Calculated properties

## TiSi3C4 (P-4m2), biaxial ε∥ = +2%, (001) plane
PBE results
ΔE vs. the undeformed cell: 9.216 meV atom⁻¹
average in-plane stress (tensile positive): 6.646 GPa

## zincblende zinc monosulfide, uniaxial [111] strain of -1.5%
PBE+D3 results
ΔE vs. the undeformed cell: 1.557 meV atom⁻¹
uniaxial stress (tension positive): -1.617 GPa

## zincblende boron nitride, biaxial ε∥ = -1%, (111) plane
PET-OMat-S (machine-learned potential) results
ΔE vs. the undeformed cell: 3.819 meV atom⁻¹
average in-plane stress (tensile positive): -10.46 GPa

## SrMg2Sb2 (P-3m1), +2% biaxial strain in the (0001) plane
PBEsol results
ΔE vs. the undeformed cell: 6.343 meV atom⁻¹
average in-plane stress (tensile positive): 1.673 GPa

## ordered Sn0.25Si0.75 (P3m1), biaxial ε∥ = -2%, (0001) plane
PBE results
ΔE vs. the undeformed cell: 10.00 meV atom⁻¹
average in-plane stress (tensile positive): -3.462 GPa

## InBN2 (P-4m2), biaxial ε∥ = +1%, (110) plane
SevenNet-0 (machine-learned potential) results
ΔE vs. the undeformed cell: 1.502 meV atom⁻¹
average in-plane stress (tensile positive): 2.315 GPa

## ZB indium monophosphide, under uniaxial strain of +2% in the [111] direction, other dimensions fixed
PET-OMat-S+D3(BJ) (machine-learned potential) results
ΔE vs. the undeformed cell: 3.647 meV atom⁻¹
uniaxial stress (tension positive): 2.296 GPa

## zincblende zinc monoselenide (F-43m), biaxial ε∥ = +1%, (001) plane
r2SCAN results
ΔE vs. the undeformed cell: 1.221 meV atom⁻¹
average in-plane stress (tensile positive): 0.809 GPa

## ordered Ge0.25Si0.75 (P-4m2), [110], [001] shear strain component = +1.5%
PET-MAD-S 1.6 (machine-learned potential) results
ΔE vs. the undeformed cell: 0.842 meV atom⁻¹
shear component of the stress tensor: 0.911 GPa

## C54 titanium disilicide, under uniaxial strain of +1.5% in the [010] direction, other dimensions fixed
MACE-MPA-0 (machine-learned potential) results
ΔE vs. the undeformed cell: 2.426 meV atom⁻¹
uniaxial stress (tension positive): 3.717 GPa

## B2 MgAg, (110) biaxial strain, ε∥ = +2.4%, ε⊥ = 0
PET-OMAD-S (machine-learned potential) results
ΔE vs. the undeformed cell: 9.433 meV atom⁻¹
average in-plane stress (tensile positive): 3.340 GPa

## nickeline (nickel monoarsenide) (P6_3/mmc), uniaxial [0001] strain of +0.75%
CHGNet 0.3.0 (machine-learned potential) results
ΔE vs. the undeformed cell: 0.199 meV atom⁻¹
uniaxial stress (tension positive): 0.568 GPa